Simulation summary

Q: What does HSE06-D3(BJ)//r2SCAN+rVV10 give for a neutral N atom on Si's site in H/Si(001)-(2×1) surface (2.36 nm² supercell) (remark: includes a rearrangement of the surface; its k-points omit Γ, so the gap may be too wide; the dopant has lost some of that site's bonds)?
A: The calculated gap of the thin slab with its surface states (with N in the second atomic layer) is 1.28 eV, the highest occupied level of the slab (with N in the second atomic layer, relative to vacuum) is -4.87 eV and the lowest unoccupied level of the slab (with N in the second atomic layer, relative to vacuum) is -3.59 eV.

Task: estimate the LAK with a full core hole on r2SCAN geometries result for an O atom (of a hydroxyl; neighbours In at 2.13 Å (which has 6 O), In at 2.25 Å (6 O), In at 2.34 Å (6 O); H at 1.008 Å; 1.01 Å from the defect) at interstitial H (charge +1; as a hydroxyl; nearest metals Zn at 2.2 Å, In at 2.6 Å, In at 2.7 Å, In at 2.8 Å and In at 2.9 Å) in In-Ga-Zn oxide (amorphous, 10:1:1 metal atomic ratio) (remark: such values missed their lab check; a learned potential made the glass).
Answer: shift of the onset of the O K-edge absorption (relative to the same atom without the defect) 2.04 eV and shift of the centroid of the O K-edge absorption (relative to the same atom without the defect) 1.36 eV

Q: What does r2SCAN-D4//ωB97X-D3(BJ) give for the gas-phase reaction Si(OCH3)3(CH2CH2CH3) + HOSiH2OSiH2OH → Si(OCH3)2(CH2CH2CH3)(OSiH2OSiH2OH) + CH3OH (second reactant: a molecular model of a pair of neighbouring silanols; surface modeled: silica) (remark: not checked against measurements; a proton relay through the neighboring OH wasn't searched, and can be far lower)?
A: The activation enthalpy at 298 K (from separated reactants, singlet path) is 43.3 kJ/mol.

Task: estimate the r2SCAN meta-GGA result for an O atom (neighbours Ga at 1.89 Å (which has 4 O), In at 2.22 Å (5 O), In at 2.23 Å (5 O), In at 2.44 Å (6 O); 1.75 Å from the defect) at an O vacancy (charge +2; the missing O was bonded to 2 In and 1 Ga; nearest metals Ga at 2.0 Å, In at 2.0 Å, In at 2.9 Å, In at 3.4 Å and Ga at 3.5 Å) in In-Ga-Zn oxide (amorphous, 1:2:1 metal atomic ratio) (remark: not checked against measurements; a learned potential made the glass; includes a lasting rearrangement of the glass; without the cell's charged background, about 0.2 eV higher per unit of positive charge; with the core hole its sign may differ).
Answer: initial-state O 1s binding-energy shift (relative to its element's mean in the defect-free film) 1.20 eV and initial-state O 1s binding-energy shift (relative to the same atom without the defect) 0.81 eV